Simulation summary

| Formula | Symmetry | System | Method | Remark | Result |
|---|---|---|---|---|---|
| rhombohedral ordered SnS0.5Se0.5 | R3m | - | rVV10 | - | unit cell dimension a 4.108 angstrom; unit-cell edge length c 23.39 angstrom |
| orthorhombic Cu2ZnGeS2Te2 | Fmm2 | Ge-site Bi (BiGe), substitution level 1/4 | r2SCAN meta-GGA | - | unit cell dimension a 8.040 angstrom; b 8.094 angstrom; unit-cell edge length c 11.44 angstrom; avg. dopant–NN distance (4 neighbors) 2.819 angstrom; relative variation of the volume per atom 2.752 % |
| cubic NbGe | P2_13 | - | r2SCAN meta-GGA | - | unit cell dimension a 5.136 angstrom; crystal density 8.116 g cm⁻³; avg. NN distance rNN 2.601 angstrom; shortest interatomic distance d_min 2.601 angstrom |
| SrMg5In2 | Immm | Al substituting for In, 1 in 6 | r2SCAN meta-GGA | - | unit cell dimension a 4.570 angstrom; b 8.495 angstrom; unit-cell edge length c 10.89 angstrom; avg. dopant–NN distance (7 neighbors) 2.894 angstrom; relative variation of the volume per atom -0.939 % |
| rhombohedral Ni3Au3Te8 | R-3m | Au-site Fe (FeAu) (4-fold site), substitution level 1/6 | r2SCAN meta-GGA | doubtful | unit cell dimension a 7.812 angstrom; unit-cell edge length c 19.80 angstrom; avg. dopant–NN distance (4 neighbors) 2.554 angstrom; relative variation of the volume per atom -0.659 % |
| GaAl3PSb3 | R3m | - | r2SCAN meta-GGA | - | unit cell dimension a 4.250 angstrom; unit-cell edge length c 41.63 angstrom |
| orthorhombic BaSr2InGaSn2 | Imm2 | - | r2SCAN meta-GGA | - | unit cell dimension a 4.593 angstrom; b 5.045 angstrom; unit-cell edge length c 20.61 angstrom; crystal density 5.109 g cm⁻³; avg. NN distance rNN 3.056 angstrom; Ba–neighbour distance averaged over the 7 closest atoms 3.536 angstrom |
| tetragonal Ca2RuIr3Si4 | P-4m2 | Ru-site Fe (FeRu), substitution level 1/4 | r2SCAN meta-GGA | - | unit cell dimension a 4.137 angstrom; unit-cell edge length c 9.735 angstrom; avg. dopant–NN distance (4 neighbors) 2.327 angstrom; relative variation of the volume per atom -0.608 % |
| tetragonal MgLa4Cu | P4/mmm | - | r2SCAN meta-GGA | - | unit cell dimension a 3.782 angstrom; unit-cell edge length c 12.98 angstrom; crystal density 5.754 g cm⁻³; avg. NN distance rNN 3.297 angstrom; shortest interatomic distance d_min 3.161 angstrom |
| NbVC | P3m1 | - | r2SCAN meta-GGA | - | unit cell dimension a 3.025 angstrom; unit-cell edge length c 14.22 angstrom |
| CaY2Al9 | R-3m | - | r2SCAN meta-GGA | - | unit cell dimension a 5.601 angstrom; unit-cell edge length c 26.23 angstrom |
| Fe3CoNi6 | P21/m | - | r2SCAN meta-GGA | - | unit cell dimension a 6.620 angstrom; b 4.041 angstrom; unit-cell edge length c 8.643 angstrom; crystal density 8.794 g cm⁻³; avg. NN distance rNN 2.449 angstrom; cell angle beta (conventional cell) 109.1 ° |